Formula	Symmetry	Functional	Remark	m_e* [m_e]
Fr2PI5	I4mm	r2SCAN+D3(BJ)-ATM	-	0.58
TaBiPbBaO6	Cm	DFT (PBEsol)	-	0.58
Ba2TeCl2	P-3m1	GLLB-SC	-	0.59
KGeH3	R3m	HLE17	-	0.73
GaPtNb	F-43m	TASK	-	0.16
Zn4AsPN6	Cm	vdW-DF-cx	-	0.26
MgAu2SnSSe3	Cm	HSE06 hybrid DFT	-	0.14
Al3P2As	I-4m2	HSE06 hybrid DFT	doubtful	0.32
Ca3Ga2As4	C2/c	HSE06 hybrid DFT	-	0.34
CdThNAs	R-3m	r2SCAN meta-GGA	-	0.34
TaHfLuO6	P42nm	r2SCAN meta-GGA	-	1.69
ZnAgKSeS	P-1	r2SCAN+D3(BJ)	-	0.32
Sn5SSe3Te	I4mm	HISS	-	0.17
HfMgO3	R-3	r2SCAN meta-GGA	-	2.13
Zn3CaO4	R-3m	LMBJ	-	0.38
Ga2Al2TeSe5	P1	DFT (PBEsol)	-	0.22
Na3SeO4H	P-43m	DFT (PBEsol)	-	0.93
GaInS2	Pmn21	r2SCAN+D4	-	0.37
Ga2Mg2O5	R3m	HSE12	-	0.30
PtPbO4	I41md	r2SCAN+rVV10	doubtful	0.34
VCa2I6	P-31m	vdW-DF2	doubtful	2.94
GaB2NP2	P3m1	r2SCAN meta-GGA	-	0.24
NaBHfO4	I-4	DFT (PBEsol)	-	0.59
LuSbI6	C2	optB88-vdW	-	1.03
BeKP	P-6m2	r2SCAN meta-GGA	-	0.52
SnGe4S2Se3	R3m	DFT-LDA	doubtful: the gap is so narrow that the bands may be inverted	0.12
Al2GaPAs2	I-4m2	SCAN	-	0.34
Bi2PbS4	R-3m	r2SCAN+rVV10+SOC	-	0.20
Sr2PtSe	P4/mmm	DFT (PBEsol)	doubtful: two programs disagree under PBEsol	0.17
PbCd4S5	R3m	DFT (PBEsol)	-	0.22
Y2S2Se	Immm	AM05	-	0.45
In2YCsBr6	R3	DFT (PBEsol)	-	2.51